Computed values

Formula & Symmetry & Case & Functional & Remark & Result \\
\hline
PtRhCo$_8$ & P4/m, no. 83 & (001) biaxial strain, ε = +1% & r2SCAN meta-GGA & doubtful & energy relative to the unstrained structure 1.050 meV atom⁻¹ \\
B27 TiSi & - & [001]–[100] shear strain: +3.6% & PET-OMat-S (machine-learned potential) & - & energy relative to the unstrained structure 5.988 meV atom⁻¹; shear stress τ 3.479 GPa \\
Mo3RuIrPt & Amm2 & -1.2% uniaxial strain along [001] & DFT (PBEsol) & doubtful & energy relative to the unstrained structure 2.626 meV atom⁻¹ \\
AgInGa5 & P4/mmm & +2.4% biaxial strain in the (110) plane, other dimensions held & r2SCAN+SOC & doubtful & energy relative to the unstrained structure 5.861 meV atom⁻¹ \\
CoNi$_3$GeSi$_3$ & R3, no. 146 & (0001) biaxial strain, ε = +3% & SevenNet-l3i5 (machine-learned potential) & - & energy relative to the unstrained structure 12.13 meV atom⁻¹; average in-plane stress (tensile positive) 5.374 GPa \\
tetragonal SrSnO3 & I4/mcm & +3% biaxial strain in the (001) plane & r2SCAN+D3(BJ) & - & energy relative to the unstrained structure 20.46 meV atom⁻¹; average in-plane stress (tensile positive) 8.201 GPa \\
Mg$_7$Zn & P-6m2, no. 187 & under uniaxial strain of -1% in the [1-100] direction & DFT (PBEsol) & - & energy relative to the unstrained structure 0.525 meV atom⁻¹; applied uniaxial stress (σ > 0 for tension) -0.711 GPa \\
Ir$_7$Pt & Fmm2, no. 42 & under uniaxial strain of +3% in the [001] direction & GFN1-xTB (tight binding) & - & energy relative to the unstrained structure 9.959 meV atom⁻¹; applied uniaxial stress (σ > 0 for tension) 5.759 GPa \\